Simulation summary

r2SCAN gives the (101) surface of ZnPt₅Ta₄ (space group P4/mmm) (film thickness 11.1 Å) a surface energy of 2.61 J/m2.

mBEEF gives P substituting for Se (site 2 of 3) in Ga8TeSe3S4 (space group P1) (1 in 6) (remark: doubtful: it includes the strain energy of another functional's geometry) a substitution energy of 1.69 eV.

r2SCAN gives a rhenium substitutional on niobium (Re_Nb) in NbLiO₃ (space group Pm) (1 out of 6) a lattice constant a of 3.903 Å, a lattice constant b of 3.908 Å, a lattice constant c of 4.069 Å, a mean distance from the doped site to its 5 nearest neighbours of 1.923 Å and a change in volume per atom of -0.872 %.

PBEsol predicts that Al₂GaSb₃ (space group Cc) has a formation energy of -0.12 eV/atom.